Formula	Symmetry	lab value	Method	Result
(101)-oriented MnFeSi2 surface	P21	-	r2SCAN	surface energy per unit area 1.75 J m-2
(010)-oriented Co2MnSi surface	Cmcm	-	r2SCAN	work function Φ 4.53 eV
Ti5W	Cmmm	-	r2SCAN	bulk modulus K 125 GPa
BaSr6Ga4HfTa4O24	R3	-	r2SCAN	crystal density 7.32 g cm⁻³; formation energy ΔE_cp relative to the most competing phases 53 meV atom⁻¹; cohesive energy of the solid 6.26 eV/atom
CaPtTe	F-43m	-	r2SCAN+rVV10	magnetization M 0.00 Bohr magnetons per atom
BaSrCa2Si2	Pmn21	-	r2SCAN	shear elastic modulus 23 GPa; modulus of elasticity in tension 56 GPa
(051)-oriented Rb2TlBi2F10 surface	Pmmm	-	r2SCAN	surface energy per unit area 0.22 J m-2
MgBe6C2N2	R3m	-	HSE06	calculated VBM–CBM gap 1.71 eV
β-NaFeO2-type LiInSe2	-	band gap = 2.85 eV	HSE06	calculated VBM–CBM gap 2.63 eV
ScTa6Ge	Cmcm	-	r2SCAN	crystal density 13.58 g cm⁻³; formation energy ΔE_cp relative to the most competing phases 71 meV atom⁻¹; cohesive energy of the solid 7.14 eV/atom; Fermi-level density of states 1.05 per eV per atom
Ba2LuO3(O2)	P21/c	-	HSE06	maximum atomic magnetic moment μ_max 0.32 Bohr magnetons; magnetisation μ_0M 0.00 T; energy gain of the FM state over the most stable alternative spin configuration -2 meV per magnetic atom
(101)-oriented Ge-III surface	-	Ge (Fd-3m): surface energy = 1.06 J/m² ({111} implied)	r2SCAN	surface energy per unit area 0.78 J m-2